DFT results

amorphous InGaZnO4 of low density (5.53 g/cm³), O atom (of those within 4 Å) whose 1s level changes most at an O vacancy (charge +2) / HSE06 ΔSCF on r2SCAN geometries (remark: not checked against measurements; a learned potential made the glass; without the cell's charged background, about 0.2 eV higher per unit of positive charge; some sites include a lasting rearrangement of the glass) / mean shift in O 1s core-electron binding energy (ΔCEBE) across 33 sites, measured from the oxygen average in the defect-free film 0.47 eV / XPS binding-energy shift of O 1s from the oxygen average in the defect-free film (lowest value among 33 sites) -0.94 eV / maximum ΔEB(O 1s) over 33 sites, referenced to the mean for O in the defect-free film 1.58 eV / mean core-level binding-energy shift ΔEB of O 1s (3 sites bonded to 1 Ga and 3 Zn, zero at the O average of the defect-free film) 0.78 eV
partially F-exchanged GaN(10-10) (6.1 NH2 per nm² replaced by F), originally with one NH2 on each top Ga and one H on each top N, periodic surface cell, 0.99 nm² in area / r2SCAN+rVV10 (remark: from a provisional projection) / ⟨ICOHP⟩ of intact Ga–N back bonds, before modification, surface Ga sites taking up 1 added F -5.46 eV / bond-averaged ICOHP for intact back bonds from surface Ga with 1 added F to neighboring N, after modification -5.58 eV
GeSe2 (amorphous), reaction Se-Se + H2 → Se-H + H-Se of one molecule with one Se-Se bond, at one 2.34 Å bond picked as typical, with the attacked Se bonded to 1 Se and 1 Ge, and the leaving Se to 1 Se and 1 Ge at an angle of 102° to the bond, before the molecule comes / r2SCAN+rVV10 (remark: a learned potential made the glass) / Bader charge on the attacked Se atom -0.24 e / AIM charge on the departing selenium atom -0.22 e
(000-1) face of 4H-SiC with one hydrogen atom bonded to every surface carbon atom, etch step (*Si)3CH + HF(g) → (*Si)3CF + H2(g) (HF replacing H), simulation box with 0.98 nm² in-plane area / transition-state theory on HSE06-D3(BJ)//r2SCAN+rVV10 (remark: r2SCAN+rVV10 missed its lab check on barriers; on the hexagonally stacked one of this polytype's two terraces) / log₁₀ of the barrier-crossing rate (s⁻¹ per free site) from the gas phase at 25 °C and 1 Torr -62.4 / log₁₀ of the barrier-crossing rate (s⁻¹ per free site) from the gas phase at 250 °C and 1 Torr -33.9 / log₁₀ of the barrier-crossing rate (s⁻¹ per free site) from the gas phase at 600 °C and 1 Torr -18.5 / log10 of the elementary-step rate constant in s⁻¹ from the adsorbed state at T = 25 °C -56.6 / log10 of the elementary-step rate constant in s⁻¹ from the adsorbed state at T = 250 °C -27.0
MgO in Fm-3m, Ga on Mg's site next to interstitial H, in its lowest form at each charge / HSE06 hybrid DFT (remark: not checked against measurements) / min eig(Pij), elastic dipole tensor, q = -2, EF − E_VBM = 0 (positive for expansion) 27.1 eV / intermediate principal value of the elastic dipole tensor (positive = expansive) for charge state -2, Fermi level at the VBM 27.4 eV / maximum eigenvalue of the elastic dipole tensor Pij for q = -2 and EF = E_VBM (positive = expansive) 27.4 eV
reaction in which gaseous YCl3 and Al(N(CH3)2)3 swap ligands to produce gaseous Y(N(CH3)2)Cl2 and Al(N(CH3)2)2Cl / ωB97X-D3(BJ) / length of the first reactant's yttrium–chlorine bond undergoing reaction 2.43 Å / Mayer bond order of the reacting Y-Cl bond in the first reactant 1.02 / q_Hirshfeld(Y) in the first reactant 0.87 e / r(Al-N) for the reacting bond of reactant 2 1.78 Å / Al–N Mayer bond order in the second reactant (reacting bond) 1.11 / q(Al) (Hirshfeld, second reactant) 0.58 e
initially bare GaAs(110), after adsorbing 3.0 Br per nm², 1.35 nm² cell / r2SCAN+rVV10 (remark: a rebuilt layer, which a real surface needn't reach) / Q_Bader (mean) of added Br bound to 1 Ga -0.53 e / mean length of the Br-Ga bonds formed by added Br with Ga coordination number 1 2.313 Å
hydroxyl-terminated monoclinic HfO2 (-111) (terminal OH: 2.3 nm⁻², bridging OH: 2.3 nm⁻², H2O: 2.3 nm⁻²), surface O atom (bonded to H and 3 Hf; donating an H bond to O; 1.4 Å below the adsorbate-free surface's top heavy atom) beside reacted hexafluoroacetylacetone (enol) (split into C5HF6O2 (on Hf) and H (on O)), surface coverage 0.76 nm⁻² / PBEsol ΔSCF on r2SCAN+rVV10 geometries (remark: its lab check passed, but had no case like this; other products may be lower) / binding energy Eb of the oxygen 1s level with respect to the vacuum level of the surface without adsorbates (calibrated to one measured line) 536.37 eV / O 1s binding energy shift relative to the substrate peak 1.49 eV
pristine Ir(111), band of the antisymmetric C-H stretch of CH3 bonded to Al (2 modes per cell) at the reacting site before the step Cl* + AlMe2* → AlMe2Cl (earlier: AlMe2Cl monomer dissociates at its bond to Cl), computational cell 1.0 nm² in area / DFT (PBEsol) (remark: not checked against measurements) / IR intensity per cell with the field normal to the surface 0.1 km/mol
NbSi2 in P6222, Nb migration by the vacancy mechanism, self-diffusion, rich limits set by the pure elements or spontaneous vacancies, ignoring other compounds / PBEsol on r2SCAN geometries (remark: the same calculation in r2SCAN missed its lab check; an upper bound; diffusion in real samples may be far faster) / Nb-rich activation energy for diffusion via equilibrium vacancies 8.62 eV / Si-rich activation energy for diffusion via equilibrium vacancies 6.64 eV
clean (-111) face of ZrO2 in the monoclinic phase, C atom (in C3H5O2; bonded to 2 H and 2 C) of reacted EtCOOH (split into C3H5O2 (on Zr) and H (on O)), surface coverage 0.75 nm⁻² / r2SCAN ΔSCF on r2SCAN+rVV10 geometries (remark: its lab check passed, but had no case like this; other products may be lower) / binding energy Eb of the carbon 1s level with respect to the vacuum level of the surface without adsorbates (calibrated to one measured line) 290.34 eV
(0001)-oriented hexagonal La2O3 with a hydroxylated surface carrying 10.0 OH sites per nm², C atom (in C4H12HfN2; bonded to 3 H and N; one of 4 alike) of the adsorbed product of the step O-H* + O-Hf(NMe2)3* → (O)2Hf(NMe2)2* + HNMe2 (earlier: Hf(NMe2)4 binds at O-H and loses NMe2 as HNMe2), surface coverage 0.83 nm⁻² / r2SCAN ΔSCF on r2SCAN+rVV10 geometries (remark: not checked against measurements; one of several forms of this termination; the surface is metastable, as it has a lower form; the product may have lower forms; a little less sure, as it converged slowly) / C 1s core-level shift (CLS) vs. C bonded to 3 H and N in gas-phase TDMAH, averaged over 8 such atoms -1.59 eV / screening (final-state) component of the C 1s XPS shift relative to the 8-atom average for C bonded to 3 H and N in free Hf[N(CH3)2]4 molecules -0.73 eV